First-principles data

1. SiH4 adsorbed on Ru/Si-terminated CsCl-type RuSi(110) precovered with 6.2 CO per nm², supercell area of 0.97 nm²: rev-vdW-DF2 (remark: this method missed its lab check on clean surfaces; it may split as it lands) ΔE_ads (negative for stable adsorption) -0.95 eV